Calculated properties

crystal; case; theory; remark; transition-state energy relative to the separately adsorbed reactants [eV]
reaction HF* + O* → OH* + F* on Ir(111); -; r2SCAN+rVV10//rev-vdW-DF2; "the same calculation in rev-vdW-DF2 missed its lab check; the top lies below the separated reactants or products"; 0.03
Si₂H₆_ads + Cl_ads → SiH₃SiH₂_ads + HCl_ads over PtSi(011) with Si termination (cell axes b < a < c); -; RPBE//rev-vdW-DF2; only an estimate, as no saddle converged; 0.91
reaction of surface-bound Mo(NH)F₆ with one hydrogen adatom that leaves Mo(NH)F₅ and HF adsorbed on the Mo/N-terminated (001) face of beta-phase Mo₂N; -; optB88-vdW//rev-vdW-DF2; "the same calculation in rev-vdW-DF2 missed its lab check; only an estimate, as no saddle converged"; 1.15
CHCHO* + O* → CHCO* + OH* step on the (211) surface of Rh; -; r2SCAN+rVV10//rev-vdW-DF2; "the same calculation in rev-vdW-DF2 missed its lab check; the slab's lower magnetic state isn't used"; 1.44
CHICO* + O* → CICO* + OH* step on the (0001) surface of Ru; -; rev-vdW-DF2; "this method missed its lab check; further bonds break past the saddle; the top lies below the separated reactants or products"; 1.84
CHCHC(O)CCHC* + O* → CCHC(O)CCHC* + OH* step on the (110) surface of Mo; -; RPBE//rev-vdW-DF2; -; 1.61
surface reaction WO₂Cl₂* + SiCl₃* ⟶ WO₂Cl* + SiCl₄* on the Si-terminated tetragonal WSi₂(112) slab; -; rev-vdW-DF2; "this method missed its lab check; a lower path, on which other bonds change too, may exist; a much lower path may exist; further bonds break past the saddle"; 1.50
reaction Cu(hfac)(cod)* + O* → Cu(CF3C(O)CC(CF3)O)(cod)* + OH* on Cu(111); cod: 1,5-cyclooctadiene, hfac: hexafluoroacetylacetonate; r2SCAN+rVV10//rev-vdW-DF2; "the same calculation in rev-vdW-DF2 missed its lab check; the barrier may be too low, as DFT didn't follow the whole path"; 0.33
step in which adsorbed N₂H₄ and adsorbed Cl react to give adsorbed NH₂NH and adsorbed HCl on Hf/N-terminated HfN(100); -; optB88-vdW//rev-vdW-DF2; "the same calculation in rev-vdW-DF2 missed its lab check; the program warned about an electronic state; freeing the products takes more than this barrier; probably too high; only an estimate, as no saddle converged; a reactant or product has no intact minimum"; 1.72
reaction Ni(iPr-dad)* + O* → Ni(CH3CH(CH3)NCHCHNC(CH3)CH3)* + OH* on Ni(111); iPr-dad: 1,4-diisopropyl-1,4-diazabutadiene; optB88-vdW//rev-vdW-DF2; the same calculation in rev-vdW-DF2 missed its lab check; 1.00
the reaction Ti(CH3)Cl3* + AlH2* → Ti(CH3)Cl2* + AlH2Cl* on Al-terminated γ-TiAl(110); -; RPBE//rev-vdW-DF2; -; 0.40
the reaction TiNI2* + H* → TiNI* + HI* on N/Ti-terminated TiN(100); -; r2SCAN+rVV10//rev-vdW-DF2; "the same calculation in rev-vdW-DF2 missed its lab check; only an estimate, as no saddle converged; the top lies below the separated reactants or products"; 2.40